{"formula": "CaGa2O4", "sg": "Ama2", "xc": "r²SCAN", "electron mass (along c) [m_e]": 0.35, "electron mass (along b) [m_e]": 0.40, "electron mass (along a) [m_e]": 0.42}
{"formula": "Tl2SmErS4", "sg": "No. 10", "xc": "r²SCAN+rVV10", "electron mass (at 7° from [101]) [m_e]": 0.72, "electron mass (at 14° from [10−1]) [m_e]": 1.1, "electron mass (along b) [m_e]": 1.3}
{"formula": "Tl2CoGeO6", "sg": "No. 146", "xc": "r²SCAN+U", "electron mass (in the ab plane) [m_e]": 0.20, "electron mass (along c) [m_e]": 0.23}
{"formula": "Ba2PdBr6", "sg": "No. 14", "xc": "r²SCAN+rVV10", "electron mass (at 17° from the normal to the ab plane) [m_e]": 4.7, "electron mass (at 17° from a) [m_e]": 18, "electron mass (along b) [m_e]": 31}
{"formula": "C13H21BrN2O", "sg": "No. 2", "xc": "r²SCAN+rVV10", "electron mass (at 13° from [1−10]) [m_e]": 3.7, "electron mass (at 14° from [011]) [m_e]": 8.4, "electron mass (at 19° from [11−1]) [m_e]": 28}
{"formula": "Li2PbThCl8", "sg": "No. 2", "xc": "r²SCAN+rVV10", "electron mass (along c) [m_e]": 1.4, "electron mass (at 18° from [110]) [m_e]": 18, "electron mass (at 21° from [1−10]) [m_e]": 29}
{"formula": "Mn3Cr3O8", "sg": "No. 12", "xc": "r²SCAN+U", "electron mass (along c) [m_e]": 1.4, "electron mass (along b) [m_e]": 1.8, "electron mass (normal to the bc plane) [m_e]": 9.3}
{"formula": "K2Zr(IO3)6", "sg": "No. 148", "xc": "r²SCAN", "electron mass (in the ab plane) [m_e]": 2.5, "electron mass (along c) [m_e]": 2.4}